Computed values

monoclinic hafnia (P2_1/c), vacancy–Sn complex (V_O–Sn_Hf), charge -1, spin 1/2, on the O site with 3 Hf at a mean 2.08 Å, about C1 symmetry, nucleus: Hf with 6 O at 2.03 to 2.19 Å, 3.4 Å from the atom with the most spin by r2SCAN on HSE06 geometries (remark: the isotropic part lacks core polarization) -> ¹⁷⁷Hf isotropic hyperfine parameter a_iso 85.9 MHz, ¹⁷⁷Hf anisotropic hyperfine parameter b (A∥ = a + 2b) 5.61 MHz